- hexagonal GaO<sub>3</sub>Y (space group P6<sub>3</sub>cm, hexagonal), C<sub>Ga</sub>, on 1 of 6 sublattice sites: r²SCAN (remark: doubtful) net spin moment of the cell 0.062 μB, largest spin moment on one atom 0.004 μB
- orthorhombic Al<sub>3</sub>AsInP<sub>3</sub> (space group Pmm2, orthorhombic): Hartree-Fock calculated widest gap near the Fermi level 7.316 eV, calculated gap between filled and empty levels 7.316 eV
- MgLaCuZn (space group F-43m), neutral Mg vacancy, 32-atom cell: HSE06 density of states within about 0.4 eV of the Fermi level 0.418 states/eV per atom
- Ti3Mo2 (space group R-3m): MACE-MPA-0 (machine-learned potential) energy of formation -0.11 eV per atom
- Sn<sub>4</sub>Sr<sub>3</sub>Zn<sub>2</sub>, (110) surface slab, around 9 Å in thickness, indices relative to the ordered structure's axes, outermost Sn exchanged for Ge: HSE06 calculated band gap 0.00 eV
- monoclinic IrPt<sub>2</sub>S<sub>6</sub> (space group C2/m, monoclinic), free-standing 2D crystal, layer count 1: LDA work function 6.19 eV
- monoclinic AlGa<sub>7</sub>P<sub>8</sub> (space group Cm, monoclinic), neutral V<sub>P</sub> (site 1 of 8), 32-atom supercell, referenced to the pure elements: HSE06 (remark: doubtful: it includes the strain energy of another functional's geometry) defect formation energy 2.97 eV
- cubic IrMnSnTi(110) slab (space group F-43m, cubic), 4.4 Å thick layer: r2SCAN+rVV10 (remark: doubtful) net moment 0.76 μB per atom
- OsCl4 (space group Cmmm), V substituting for Os, 1 in 6: r2SCAN+D3(BJ) substitution energy -3.77 eV
- tetragonal AlCa<sub>2</sub>Sr(110) slab (space group P4/mmm, tetragonal), 10.7 Å thick layer: PBEsol surface energy 0.53 J/m²
- tetragonal AgCrO<sub>8</sub>ScW (space group I-4m2, tetragonal): LDA+U (remark: doubtful: it includes the strain energy of another functional's geometry) energy of mixing from ScAgCr2O8 and ScAgW2O8 in the I-4m2 structure 40.50 meV/atom
- orthorhombic CdPb<sub>2</sub>SSe<sub>2</sub>(100) slab (space group Imm2, orthorhombic), 10.3 Å thick layer: HSE06 (remark: doubtful) work function 4.46 eV
- orthorhombic As<sub>2</sub>B<sub>2</sub>GaSb (space group Imm2, orthorhombic): PBEsol energy of formation 0.15 eV per atom
- TaSn3Te6Se2 (space group Pm): r2SCAN+rVV10 mean distance from Te to its nearest neighbour 2.876 Å
- CaCuO2 (space group P4/mmm): rev-vdW-DF2+U density of states within about 0.4 eV of the Fermi level 0.173 states/eV per atom
- monoclinic Mo<sub>5</sub>V<sub>2</sub> (space group C2/m, monoclinic): vdW-DF3-opt1 density of states within about 0.2 eV of the Fermi level 0.575 states/eV per atom
- Mg2SnSiP4 (space group I-4), Bi substituting for Sn, 1 in 8: r²SCAN net spin moment of the cell 1 μB, largest spin moment on one atom 0.117 μB
- cubic BaGeMg (space group P2<sub>1</sub>3, cubic): r²SCAN (remark: doubtful) mean electron mass 0.36 electron masses
- orthorhombic Cl<sub>3</sub>IPdRb<sub>2</sub>(110) slab (space group Amm2, orthorhombic), 4.1 Å thick layer: HSE06 mean distance to the nearest neighbour 2.605 Å, distance between the film's outermost nuclei 2.891 Å, shortest distance between two atoms 2.309 Å
- V2MoSe6 (space group P-1), Ta substituting for Mo, 1 in 4: rVV10 substitution energy -0.67 eV
- tetragonal FeHfMgSc (space group P4mm, tetragonal): r²SCAN energy of formation 0.01 eV per atom
- Rb2PdH4 (space group I4/mmm), (100) surface, 12.0 Å film: r²SCAN electron affinity 1.79 eV
- MgAgBi (space group P4/nmm), Ge substituting for Bi, 1 in 8: HSE06 (remark: doubtful: it includes the strain energy of another functional's geometry) substitution energy 0.43 eV
- VCrPt2 (space group P4/mmm): PET-OMat-S (machine-learned potential) volume 14.2 Å³ per atom